compound; space group; system; method; remark; result; measured
ZrHfSe3Te; -; sheet; PBEsol; -; "average nearest-neighbor distance ⟨d_NN⟩ 2.689 Å; separation of the outermost nuclei along the surface normal 3.438 Å; lattice constant a 3.747 Å; b lattice parameter 6.527 Å; average of the 6 shortest interatomic distances from the Hf site 2.693 Å"; -
Al₆PAs₅; P3m1, #156; -; HSE06@PBE; -; computed smallest direct gap 2.896 eV; -
orthorhombic nickel germanide; Pnma, #62; +2% biaxial strain in the (001) plane, other dimensions held; PBEsol; -; "density of states within about 0.2 eV of the Fermi energy 0.308 states/eV per atom; E_strain 11.04 meV atom⁻¹; avg. in-plane stress (+ = tension) 6.577 GPa"; -
AlGa₃As₃Sb; Amm2, #38; -; PET-OMAD-S+D3(BJ) (machine-learned potential); without LO-TO splitting; highest-frequency Γ mode without LO–TO splitting 341 cm⁻¹; -
nickel monosilicide; Pmmn, #59; -2.25% uniaxial strain along [100], other dimensions held; PET-OMat-S (machine-learned potential); -; "E_strain 4.157 meV atom⁻¹; uniaxial tensile stress (negative in compression) -5.236 GPa"; -
SnBi2Sb2Te7; P-3m1; at 0.5 GPa; r2SCAN; -; computed bandgap 0.17 eV; -
B₃NP₂; P3m1, #156; -; HSE06; -; computed smallest direct gap 1.995 eV; -
AlGaP₂; P-4m2, #115; -0.8% uniaxial strain along [100]; SevenNet-0 (machine-learned potential); -; cell volume per atom 20.8 A^3/atom; -
AlGaIn₂Se₆; Cm, #8; -; PBE; -; conduction-band effective mass 0.15 m0; -
Pb₂SeSO₆; Pm, #6; -; HSE06@PBE; -; computed bandgap 4.13 eV; -
PtCuAsI; P3m1, #156; -; PBEsol; -; "density of states within about 0.2 eV of the Fermi energy 0.522 states/eV per atom; avg. Fermi velocity v_F 4.459 10⁵ m/s"; -
β-Zr₂N₂S; -; +3% uniaxial strain along [1-100]; PBEsol; -; conduction-band effective mass 0.44 m0; -
Ru6Ge2Si; P-6; -; PET-OMat-S (machine-learned potential); -; K_0 214 GPa; -
NbTaTe₅; Pm, #6; -; LDA; -; density of states within about 0.2 eV of the Fermi energy 0.777 states/eV per atom; -
BiSb₃S₂Te₄; R3m, #160; -2.4% biaxial strain in the (001) plane; PBE+D3(BJ); -; "E_strain 8.403 meV atom⁻¹; avg. in-plane stress (+ = tension) -1.998 GPa"; -
Bi3Sb; R3m; +1.5% biaxial strain in the (0001) plane; PBEsol; -; "E_strain 3.707 meV atom⁻¹; avg. in-plane stress (+ = tension) 1.166 GPa"; -
V₂Ti₃N₅; Immm, #71; -; r2SCAN; -; formation energy from the elements -1.66 eV atom⁻¹; -
quartz-type boron phosphate; P3₁21, #152; +3% biaxial strain in the (0001) plane; PBEsol; -; ε_zz (z normal to the (0001) plane) -1.154 %; -
rutile titanium dioxide; -; -; PBEsol; doubtful; lowest ω_opt(Γ) (< 0 if imaginary) 83.88 cm⁻¹; -
cobalt titanate; R-3, #148; -; r2SCAN; -; computed bandgap 0.98 eV; band gap = 2.28 eV
Cd₆SeTe₅; P3m1, #156; -; PBE0@PBE; -; computed bandgap 1.91 eV; -
Li₈GeO₆; P6₃cm, #185; -; MACE-MPA-0+D3(BJ) (machine-learned potential); -; formation energy from the elements -2.14 eV atom⁻¹; -
Al₃IrPt₄; P3m1, #156; -; MACE-MPA-0 (machine-learned potential); -; cell volume per atom 14.9 A^3/atom; -
PtNi3Al4; R3; -; PBEsol; -; K_0 176 GPa; -